Calculated properties

Crystal, Space group, Method, hot-electron lifetime at 2 eV (G0W0) [fs], Electron inelastic mean free path λ at 2 eV in the G0W0 approximation [nm], Electron inelastic mean free path λ at 5 eV in the G0W0 approximation [nm], G0W0 hole lifetime at 2 eV [fs], G0W0 hole inelastic mean free path at 2 eV [nm]
magnesium silver antimonide (MgAg2Sb), No. 139, G₀W₀@r2SCAN, 11.9, 14.4, 2.9, 9.6, 6.5